Simulation summary

Formula	Space group	Case	Functional	Remark	Result
Ga3AlP4	P-4m2	-1.5% biaxial strain in the (001) plane	r²SCAN	-	strain perpendicular to the (001) plane 1.314 %
monoclinic HfSnO$_{4}$	C2/m, #12	-	r²SCAN+D3(BJ)	-	average O-site bond length (3 nearest neighbors) 2.095 Å
hexagonal TiBiS$_{2}$	P$\bar{6}$m2, #187	-	GGA-PBEsol	-	frequency of the lowest Γ-point optical mode (negative values denote imaginary frequencies) 40.38 1/cm
tetragonal Pd$_{2}$CuSn	I4/mmm, #139	-3% biaxial strain in the (010) plane	r²SCAN	doubtful	total energy per atom referenced to zero strain 8.334 meV atom⁻¹
orthorhombic In$_{3}$Ga$_{2}$AsP$_{4}$	Imm2, #44	-	GGA-PBEsol	without LO-TO splitting	highest Γ-point phonon frequency 346 1/cm
cubic ScNbCo$_{4}$	F$\bar{4}$3m, #216	+2% biaxial strain in the (110) plane	PET-OMat-S (machine-learned potential)	without LO-TO splitting	highest Γ-point phonon frequency 321 1/cm
tetragonal AuGaTe$_{2}$	I$\bar{4}$2d, #122	-	MACE-MPA-0 (machine-learned potential)	-	formation energy -0.26 eV per atom
chalcopyrite MgGeAs$_{2}$	-	-	r²SCAN	-	volume per atom 24.6 Å3/atom
rhombohedral TeO$_{3}$	R$\bar{3}$c, #167	-	HSE	-	calculated smallest direct gap 2.939 eV
FeGaAl	I4mm	-	r²SCAN	-	volume per atom 12.5 Å3/atom
trigonal Mo$_{4}$Si$_{2}$CN	P$\bar{3}$m1, #164	-	RPA@r²SCAN	doubtful: it includes the strain energy of another functional's geometry	formation energy -0.09 eV per atom
rhombohedral CsRb$_{2}$PF$_{6}$	R3, #146	-	SevenNet-0 (machine-learned potential)	-	Hill-averaged shear modulus G$_{H}$ 4.18 GPa; Young's modulus (Voigt–Reuss–Hill average) 11.71 GPa; second-order elastic constant C$_{11}$ 25.36 GPa; second-order elastic constant C$_{12}$ 21.91 GPa; second-order elastic constant C$_{13}$ 12.99 GPa; second-order elastic constant C$_{33}$ 30.01 GPa
monoclinic In$_{2}$Ga$_{2}$Se$_{3}$Te	Cm, #8	-	r²SCAN+D3(BJ)	-	m$_{h}$* (harmonic average over directions) 0.249 m_0
tetragonal NaHgSbTe$_{4}$	I$\bar{4}$, #82	-	MACE-MPA-0 (machine-learned potential)	doubtful: it relaxed to a cell whose proportions differ from the given one's by over 8%	Hill-averaged shear modulus G$_{H}$ 3.50 GPa; Young's modulus (Voigt–Reuss–Hill average) 9.41 GPa; second-order elastic constant C$_{11}$ 14.00 GPa; second-order elastic constant C$_{12}$ 5.23 GPa; second-order elastic constant C$_{13}$ 10.69 GPa; second-order elastic constant C$_{33}$ 15.43 GPa
tetragonal LiAgAl$_{2}$S$_{4}$	I$\bar{4}$2m, #121	-	r²SCAN	-	volume per atom 20.4 Å3/atom
rhombohedral KInS$_{2}$	R3m, #160	-	TPSSh	-	calculated E$_{g}$ 2.89 eV